Simulation summary

HSEsol predicts that AgRh5Co6Al4 (space group Cm) (remark: doubtful: it includes the strain energy of another functional's geometry) has a formation energy referenced to the Pm phases of Rh3Co3Al2 and Ag3Co3Al2 of 28.20 meV/atom.